Calculated properties

compound & symmetry & theory & rigidity modulus [GPa] & tensile modulus [GPa] \\
\hline
ZnIr$_2$W$_3$C & Fd$\bar{3}$m & DFT-PBEsol & 126 & 334 \\
Ba3PtO4 & Cmm2 & DFT-r2SCAN & 40 & 104 \\
La$_3$Sb$_2$Se$_3$ & P4/nmm & DFT-r2SCAN & 37 & 91 \\
Ag2Ir2O7 & Fd-3m & DFT-r2SCAN & 89 & 229 \\
TaNaN$_2$ & Pna2$_1$ & DFT-r2SCAN & 39 & 98 \\
ZnCu$_6$Ni$_8$ & P$\bar{3}$m1 & DFT-r2SCAN & 77 & 204 \\
Nb$_4$Be$_4$N$_7$ & P6$_3$/m & DFT-r2SCAN & 203 & 488 \\
Nb5V7O30 & P2 & r2SCAN+rVV10 & 45 & 103 \\